RPBE//r²SCAN+rVV10 run on otherwise clean Si(001)-2×1, reaction H* + H* → H2(g) (recombinative desorption) at facing atoms of two dimer rows (Si-H and Ge-H), 2.36 nm² cell (remark: r2SCAN+rVV10 missed its lab check on barriers; a bare dimer is flat rather than buckled in some state; a spin crossing wasn't calculated; a state with two lone dangling bonds may have a lower, spin-polarized form; its electronic state is in doubt) finished: reverse barrier (from the adsorbed products) = 0.41 eV
HISS run on threefold-coordinated Si atom bonded to two N and one O, close to the Si₄O₅N₂/Si(001) interface, 1.9 Å into the amorphous Si4O5N2 from interface 1, total charge 0, reaction: Si• + NH3 → Si-NH2 + H (remark: one path at one site in one model; the bonds that change differ from those named; the released atom ends up bonded, not free; not checked against measurements) finished: reverse barrier = 1.52 eV
HSE06-D3(BJ)//r²SCAN+rVV10 run on bare Ge(100), with buckled dimers (p(2×2)), reaction HfCl3* → HfCl2* + Cl* (further dissociation; following HfCl4 → HfCl3* + Cl*; the grafted Hf is bonded to two Ge of the surface), slab model with a 1.28 nm² lateral cell (remark: not checked against measurements; other bonds change too) finished: reverse barrier = 1.42 eV
r²SCAN+rVV10 run on near-interfacial V_O in an amorphous Al₂O₃/InGa₃Zn₂O₈ bilayer, both layers amorphous, 5.1 Å into the amorphous Al2O3 from interface 2, total charge 0, reaction: the O vacancy + H2 → 2 H on its cations (remark: one path at one site in one model; not checked against measurements) finished: reverse barrier = 1.68 eV
rev-vdW-DF2//r²SCAN+rVV10 run on OH-covered SiO₂ (101) surface (α-cristobalite model) with 4.9 (Si-O)3Si-OH groups per nm², etch step (*CH2)(*O)2SiF + CH3F(g) → (*O)2SiF2 + *CH2(CH3) (CH3F breaking the Si-C back bond; CH2 in place of one of the site's O neighbours), periodic surface cell, 1.63 nm² in area (remark: r2SCAN+rVV10 missed its lab check on barriers; the product probably lies well above its usual form) finished: reverse barrier = 3.56 eV
r²SCAN run on a Ga dangling bond (backed by two As and one O) near the interface of Al2O3 on Ga-terminated GaAs(001), 0.5 Å into the GaAs from interface 2, the lower cation-terminated (001) face of GaAs against Al2O3, total charge 0, reaction: Ga• + H2O → Ga-OH + H (remark: one path at one site in one model; the released atom ends up bonded, not free; the products have a lower arrangement; not checked against measurements) finished: reverse barrier = 0.51 eV
r²SCAN+rVV10 run on otherwise uncovered silicon (001) surface with 2×1 periodicity, reaction AsH2* → AsH* + H* (decomposition of an adsorbed fragment; the group's H moves to a surface Si atom that is two bonds from its site, and its As atom bonds to a surface Si atom that is two bonds from its site) at the two atoms of one dimer (Si-AsH2 and Si-H), slab model with a 2.36 nm² lateral cell (remark: this method missed its lab check on barriers; a bare dimer is flat rather than buckled in some state; a spin crossing wasn't calculated; its electronic state is in doubt) finished: reverse barrier = 1.37 eV
HSE run on Si dangling bond back-bonded to two Si and one O near the interface of the HfO₂/SiO₂/Si(001) stack, 0.6 Å into the Si from interface 1, the upper (001) face of Si against SiO2, total charge 0, reaction: Si-H → bare Si + H on a nearby anion (remark: one path at one site in one model; the products have a lower arrangement; this method missed its lab check) finished: reverse barrier = 0.14 eV, reaction energy (final less initial state) = 3.14 eV
r²SCAN run on O vacancy near the interface of orthorhombic Hf₀.₅Zr₀.₅O₂(100) on amorphous SiO₂, 1.8 Å into the amorphous SiO2 from interface 1, total charge 0, reaction: Si-Si + H2 → Si-H + H-Si (remark: one path at one site in one model; the products have a lower arrangement; not checked against measurements) finished: reverse barrier = 2.01 eV, reaction energy (final less initial state) = 0.33 eV
HSE run on a Si dangling bond (backed by two Si and one O) near the interface of SiO2 on Si(001), 1.2 Å into the Si from interface 1, total charge +1, reaction: Si-H → bare Si + H in a nearby bond (remark: one path at one site in one model; this method missed its lab check) finished: reverse barrier = 0.47 eV
HSE run on a regular O atom near the interface of amorphous Al2O3 on amorphous InGaZnO4, 3.1 Å into the amorphous Al2O3 from interface 2, total charge +1, reaction: O-H → H on another O, sought towards the channel's middle (remark: one path at one site in one model; may include a change elsewhere in the stack; the products have a lower arrangement; not checked against measurements) finished: reverse barrier = 0.31 eV, reaction energy (final less initial state) = -0.20 eV
HSE run on near-interfacial V_O in an amorphous Al₂O₃/InGaZn₄O₇ bilayer, both layers amorphous, 2.6 Å into the amorphous InGaZn4O7 from interface 2, total charge 0, reaction: the O vacancy + H2 → 2 H on its cations (remark: one path at one site in one model; not checked against measurements) finished: reverse barrier = 1.31 eV
rev-vdW-DF2//r²SCAN+rVV10 run on bare 4H-SiC(11-20), etch step CH3F(g) → CH3 (on 1 Si) + F (on 1 Si) (CH3F breaking its C-F bond), periodic surface cell, 1.07 nm² in area (remark: not checked against measurements; a lower path may exist; a spin crossing wasn't calculated; its electronic state is in doubt) finished: reverse barrier = 2.71 eV
r²SCAN run on Si dangling bond back-bonded to two Si and one O near the Al₂O₃/Si(001) interface, 0.6 Å into the Si from interface 1, the upper (001) face of Si against Al2O3, total charge 0, reaction: Si• + NH3 → Si-NH2 + H (remark: one path at one site in one model; the bonds that change differ from those named; the released atom ends up bonded, not free; not checked against measurements) finished: reverse barrier = 0.26 eV
r²SCAN+rVV10 run on AlN(101̄0) with each surface Al terminated by one F and each surface N by one H, etch step *AlF + HF(g) → *AlF-F + H (on 1 N) (HF splitting its H-F bond), simulation box with 0.93 nm² in-plane area (remark: not checked against measurements; a higher saddle may lie on the way; the saddle covers only a later part of the step; the saddle covers only part of the step) finished: reverse barrier = 1.05 eV
RPBE//r²SCAN+rVV10 run on bare monoclinic HfO₂(1̄11), reaction MoF6 → MoF5* + F* (dissociative adsorption), slab model with a 1.31 nm² lateral cell (remark: r2SCAN+rVV10 missed its lab check on barriers; a further reaction gives a lower product; a higher saddle may lie on the way; a lower path may exist; the saddle covers only a later part of the step) finished: reverse barrier = -0.09 eV
HSE run on SiO₂ on Si₀.₇₅Ge₀.₂₅(001) pseudomorphic to Si, Si dangling bond (backed by two Si and one Ge, a centre of the Pb family) near the interface, 0.9 Å into the Si0.75Ge0.25 from interface 1, total charge 0, reaction: Si-H → bare Si + H in a nearby bond (remark: one path at one site in one model; more than one step, with one saddle converged; the products have a lower arrangement; this method missed its lab check) finished: reverse barrier = 0.56 eV
rev-vdW-DF2//r²SCAN+rVV10 run on bare monoclinic ZrO2(-111), etch step *ZrBr + HBr(g) → *ZrBr-Br + H (on 1 O) (HBr splitting its H-Br bond; once the site has reacted with 1 HBr), 1.33 nm² cell (remark: not checked against measurements; a barrierless path may exist; a higher saddle may lie on the way; other bonds change too; the product isn't quite the equation's; the saddle covers only a later part of the step; the saddle covers only part of the step) finished: reverse barrier = 0.54 eV
RPBE//r²SCAN+rVV10 run on fluorinated rutile GeO2(110), with 5.6 terminal F and 5.6 bridging F per nm², etch step *GeF2 + HF(g) → *GeF2-F + H (on 1 O) (HF splitting its H-F bond), at a site with one Ge that starts bonded to O at 1.84, O at 1.84, O at 1.86, O at 1.86, F at 1.92 and F at 1.92 Å, 1.07 nm² cell (remark: not checked against measurements; other bonds change too; sensitive to the slab's thickness; the product isn't quite the equation's) finished: reverse barrier = 0.35 eV
HSE run on vacant O site near the interface of the Hf₀.₅Zr₀.₅O₂/SiO₂ stack on the (001) face of Si, 0.1 Å into the amorphous Hf0.5Zr0.5O2 from interface 2, the first interface of SiO2 with Hf0.5Zr0.5O2, total charge +1, reaction: H in the O vacancy → the vacancy + H on a nearby anion (remark: one path at one site in one model; the products have a lower arrangement; not checked against measurements) finished: reverse barrier = 0.52 eV, reaction energy (final less initial state) = 1.29 eV
r²SCAN run on Si dangling bond with mixed back-bonding (two C, one N) near nitrided-SiO₂-covered 4H-SiC(112̄0), 0.6 Å into the 4H-SiC from interface 2, total charge 0, reaction: Si• + H2 → Si-H + H (remark: one path at one site in one model; the end was held apart, and is no minimum; a doubtful saddle; no saddle lies above both ends; the same calculation in HSE06 missed its lab check) finished: reverse barrier = 0.00 eV
HISS run on As dangling bond with one As, one Ga and one In back-bond near the Al₂O₃/As-terminated In₀.₅Ga₀.₅As(001) interface, 1.3 Å into the In0.5Ga0.5As from interface 1, the upper As-terminated (001) face of In0.5Ga0.5As against Al2O3, total charge +1, reaction: As-H + H in a bond of the channel → bare As + H2 (remark: one path at one site in one model; the bonds that change differ from those named; a lower spin state wasn't relaxed; not checked against measurements) finished: reverse barrier = 0.88 eV
RPBE//r²SCAN+rVV10 run on GaN(0001), with OH on three in four of the top Ga atoms and H2O on the rest, etch step *Ga + *OH + HCl(g) → *Ga-Cl + H2O(g) (HCl turning OH into H2O), 1.05 nm² cell (remark: not checked against measurements; a higher saddle may lie on the way; other bonds change too; the polar slab has an unscreened field; the saddle covers only a later part of the step; the saddle covers only part of the step; the saddle may be that of another motion; the surface is metastable, as it has a lower form) finished: reverse barrier (from the adsorbed products) = -0.15 eV
HSE run on N dangling bond (backed by two Al and one Ga) near the interface of Si₃N₄ on the polar faces of Al₀.₂₅Ga₀.₇₅N, 0.8 Å into the Al0.25Ga0.75N from interface 2, the N face, (000-1), of Al0.25Ga0.75N against Si3N4, total charge 0, reaction: N-H + H′2 → N-H′ + HH′ (remark: one path at one site in one model; an end point may not be fully relaxed; more than one step, with one saddle converged; the path dips below its end; not checked against measurements) finished: reverse barrier = 0.93 eV